Computed values

When Cu4Hf2Se5S (Pm) is calculated with B1WC, the computed bandgap is 1.27 eV.
When CuMo$_{2}$Ru$_{5}$ (#38) is calculated with N12, the computed bandgap is 0.00 eV.
When a neutral native phosphorus interstitial (P$_\text{i}$) in Al$_{2}$NP (#115) (32-atom supercell) is calculated with DFT-HSE06 (remark: doubtful: the average over energy may be far from the value at the Fermi level itself, and can even change the other way), the electronic density of states near the Fermi level (within about 0.4 eV) is 0.099 states/eV per atom.
We ran DFT-r2SCAN on the ordered ScTe$_{0.5}$Se$_{0.5}$(11$\bar{2}$0) surface (#187) (film 9.7 angstroms in thickness) and found that its electronic density of states near the Fermi level (within about 0.2 eV) is 0.709 states/eV per atom.
We ran DFT-HSE06 on the Rh$_{3}$Zn$_{2}$Zr(10$\bar{1}$0) surface (#164) (film 7.5 angstroms in thickness) and found that its work function is 3.91 eV.
When the (100) surface of Pb3S2Se (P21/m) (14.6 Å film) is calculated with LAK, the ionization potential is 4.86 eV.
We ran WC on the ordered Mg$_{0.4}$Zn$_{0.6}$Se(100) surface (#119) (film 8.1 angstroms in thickness) and found that its conduction band minimum below the vacuum level is 3.56 eV.
We ran DFT-PBEsol on a zirconium substitutional on titanium (Zr$_\text{Ti}$) in ordered Hf$_{0.5}$Ti$_{0.5}$CuGe$_{2}$ (#99) (1 out of 4) and found that its substitution energy is -0.51 eV.
We ran DFT-r2SCAN on Al$_{2}$Ni (#139) and found that its atomic volume is 14.9 Å3/atom.
We ran DFT-PBEsol on a calcium substitutional on titanium (Ca$_\text{Ti}$) in ramsdellite O$_{2}$Ti (#62) (Ca doping level: 6.25%) (remark: doubtful: the moment doesn't fit the electron count, so bands are partly filled on this k-mesh) and found that its total spin moment per cell is 1.101 Bohr magnetons and its largest local spin magnetic moment μ$_{spin}$ is 0.083 Bohr magnetons.
We ran DFT-HSE06 on neutral antisite selenium on the tellurium sublattice (Se$_\text{Te}$) (site 1 of 3) in Pb$_{7}$Se$_{2}$Te$_{5}$ (#2) (28-atom supercell) and found that its computed widest gap in the density of states around E$_{F}$ is 0.895 eV and its computed gap between the highest occupied and lowest unoccupied levels is 0.895 eV.
We ran DFT-PBEsol on a magnesium substitutional on silicon (Mg$_\text{Si}$) in Heusler Co$_{2}$MnSi (#225) (1 out of 8) and found that its electronic density of states near the Fermi level (within about 0.4 eV) is 0.401 states/eV per atom, its total spin moment per cell is 38 Bohr magnetons and its largest local spin magnetic moment μ$_{spin}$ is 2.907 Bohr magnetons.
When an iron substitutional on nickel (Fe$_\text{Ni}$) in L12 AlNi$_{3}$ (1 out of 24) is calculated with DFT-r2SCAN, the unit cell dimension a is 3.533 Å, the ⟨d$_{NN}$⟩ (dopant site, 12-fold coordination) is 2.510 Å and the lattice volume change on a per-atom basis is 0.607 %.
When the FePt$_{4}$(110) surface (#87) (film 4.3 angstroms in thickness) is calculated with DFT-r2SCAN, the γ$_{surf}$ is 2.28 J/m².
We ran PET-OMat-S (machine-learned potential) on a neutral Ti vacancy in ZrTiFe2 (P4/mmm) (32-atom cell, from the pure elements) and found that its ΔE$_{f}$ is 3.99 eV.
When an indium substitutional on tin (In$_\text{Sn}$) (3-fold site) in ordered Sn$_{0.5}$Ge$_{0.5}$S$_{0.25}$Te$_{0.75}$ (#160) (1 out of 8) is calculated with DFT-HSE06, the computed widest gap in the density of states around E$_{F}$ is 0.472 eV and the computed gap between the highest occupied and lowest unoccupied levels is 0.000 eV.